Within PET-OMat-S+D3(BJ) (machine-learned potential), W$_{4}$Se$_{5}$Te$_{3}$ (Cm) (+3.6% uniaxial strain along [010]) is found to have a volume per atom of 22.3 Å3/atom.
In$_{4}$GaN$_{5}$ (I-4) was studied in DFT-PBEsol, where its volume per atom equals 14.6 Å3/atom.
Within PBEsol+DMFT, CoPt$_{3}$Mn$_{4}$ (C2/m) (remark: not the ground state) is found to have a maximum dynamically screened moment of a d shell in the paramagnetic state of 3.800 μ_B and a maximum short-time (τ = 0) d-shell moment of 3.915 μ_B.
In$_{3}$Ga$_{2}$P$_{4}$As (I-4m2) was studied in DFT-r2SCAN, where its directionally averaged hole effective mass (harmonic mean) equals 0.169 m0.
Cd$_{3}$ZnSeTe$_{3}$ (P3m1) was studied in DFT-r2SCAN, where its conduction-band effective mass equals 0.10 m0.
ZrTa$_{4}$Mo (Amm2) (+3% biaxial strain in the (010) plane) was studied in EAM (force field), where its energy difference ΔE with respect to the unstrained lattice equals 22.09 meV/atom and its mean in-plane stress σ$_{∥}$ (positive = tensile) equals 6.452 GPa.
HgAl$_{2}$O$_{4}$ (P-42m) was studied in RPA@r²SCAN (remark: doubtful: it includes the strain energy of another functional's geometry), where its formation enthalpy equals -2.36 eV/atom.
Ga$_{3}$In$_{4}$As$_{4}$Sb$_{3}$ (R3m) (-2% biaxial strain in the (0001) plane) was studied in DFT-r2SCAN, where its volume per atom equals 27.8 Å3/atom.
Within DFT-PBEsol, Sc3RhNi2Ge3 (Amm2) is found to have a volume per atom of 15.4 Å3/atom.
Within PET-OMat-S (machine-learned potential), HfIr$_{5}$Al$_{4}$ (P4/mmm) is found to have a G$_{H}$ of 107.1 GPa, a Young's modulus (Voigt–Reuss–Hill average) of 277.2 GPa, a stiffness matrix element C11 of 397.8 GPa, a stiffness matrix element C12 of 117.4 GPa, a stiffness matrix element C13 of 152.3 GPa and a stiffness matrix element C33 of 378.1 GPa.
Within DFT (LDA), ZrS$_{2}$ (P6$_{3}$mc) (-1% biaxial strain in the (0001) plane) is found to have a theoretical band gap of 0.92 eV. In the lab, unstrained ZrS2 (1T, P-3m1) shows a band gap of 1.68 eV.
In$_{2}$TaNbO$_{8}$ (P2) was studied in LAK (remark: doubtful), where its conduction-band effective mass equals 1.56 m0.
Within mBEEF, Mn$_{2}$Rh$_{3}$Sb (P-3m1) (-1.5% biaxial strain in the (0001) plane) is found to have a net magnetization of 1.66 Bohr magnetons per atom.
Al$_{2}$B$_{4}$SbAs$_{5}$ (Cm) was studied in DFT-r2SCAN, where its formation enthalpy equals 0.03 eV/atom.
FeCo$_{2}$Zn (Fm-3m) was studied in DFT-r2SCAN, where its electronic DOS in a window of about ±0.2 eV centered on the Fermi energy equals 0.852 states/eV per atom, its average electron speed at the Fermi level equals 3.049 10⁵ m/s, its spin polarisation near the Fermi level equals -63.06 %, its G$_{H}$ equals 71.30 GPa, its Young's modulus (Voigt–Reuss–Hill average) equals 188.9 GPa and its stiffness matrix element C11 equals 208.4 GPa.
Within QSGW, CdSnO3 (R-3) (at 10 GPa) is found to have a theoretical direct band gap of 4.188 eV. In the lab, CdSnO3 (ilmenite, R-3) at ambient pressure shows a band gap of 3.07 eV.